orthorhombic Gd3RuO7 (Cmcm); r2SCAN+rVV10; theoretical density: 8.01 g/cm³; energy relative to competing phases: -14 meV/atom; atomization energy per atom: 6.61 eV atom⁻¹